DFT results

* tetragonal InZrTe (indium zirconium telluride) (#129): r2SCAN heat of formation -0.39 eV atom⁻¹
* trigonal TiTaGaC (titanium tantalum gallium carbide) (#164): PBEsol lowest Γ-point phonon frequency excluding acoustic modes (imaginary reported as negative) 77.97 1/cm
* rhombohedral Ca3S4Sb2Te2 (#166), (0001) in-plane biaxial strain of +1.5%, no out-of-plane cell relaxation: rVV10 (remark: without LO-TO splitting) highest-frequency Γ mode without LO–TO splitting 289 1/cm
* tetragonal Y5In intermetallic (#123): r2SCAN near-Fermi-level density of states (DOS, window half-width ≈ 0.4 eV) 1.301 states/eV per atom, highest zone-center phonon frequency of the computed cell 160.0 1/cm